Computed values

Compound & Symmetry & Method & Static dielectric constant ε0 \\
\hline
Ba₂SiS₄ (barium thiosilicate) & #40 & r2SCAN+D3(BJ) & 10.8 \\